Computed values

| formula | space group | system | method | result |
|---|---|---|---|---|
| rock-salt HfN | Fm-3m | lithium atom occupying a hafnium lattice site, doped with 12.5% lithium | WC | density of states within about 0.4 eV of the Fermi level 0.214 states/eV per atom |
| HfCrSi | Pnma | vanadium atom occupying a hafnium lattice site, 1 out of 8 | HSE06 | density of states within about 0.4 eV of the Fermi level 0.373 states/eV per atom |
| LaAuZn2Ge | I4mm | platinum atom occupying a gold lattice site, 1 out of 5 | optB88-vdW | density of states within about 0.4 eV of the Fermi level 0.398 states/eV per atom |
| TiNbSi2As2 | P4mm | neutral niobium on the titanium site, simulation box of 24 atoms | HSE06 | density of states within about 0.4 eV of the Fermi level 0.227 states/eV per atom |
| Ba2AgZn3Sn4 | P-4m2 | neutral tin on the zinc site (4-fold site), simulation box of 30 atoms | PBEsol | density of states within about 0.4 eV of the Fermi level 0.321 states/eV per atom |
| W3Mo3Al2 | Pmm2 | - | r2SCAN+SOC | density of states within about 0.4 eV of the Fermi level 0.405 states/eV per atom |
| La8Ge5As | I-4 | neutral germanium vacancy (site 2 of 2), simulation box of 28 atoms | r2SCAN+SOC | density of states within about 0.4 eV of the Fermi level 0.791 states/eV per atom |
| FeCo9 | P-6m2 | C substituting for Co (site 2 of 5), 11.1% C | PBEsol | density of states within about 0.4 eV of the Fermi level 1.031 states/eV per atom; spin polarisation near the Fermi level -31.23 %; net spin moment of the cell 13.23 μB; largest spin moment on one atom 2.288 μB |